We ran PET-MAD-S 1.6 (machine-learned potential) on Sb<sub>2</sub>Ga<sub>2</sub>STe<sub>4</sub>Se in Cm (remark: doubtful: it includes the strain energy of another functional's geometry) and found that its energy of mixing from Sb2Ga2SSe5 and Sb2Ga2STe5 in the Cm structure is 1.284 meV/atom.
We ran r²SCAN+D3(BJ) on Sb<sub>2</sub>Ga<sub>2</sub>STe<sub>3</sub>Se<sub>2</sub> in Cm (remark: doubtful: the cell and its end members may not have kept one structure) and found that its energy of mixing from Sb2Ga2SSe5 and Sb2Ga2STe5 in the Cm structure is 20.38 meV/atom.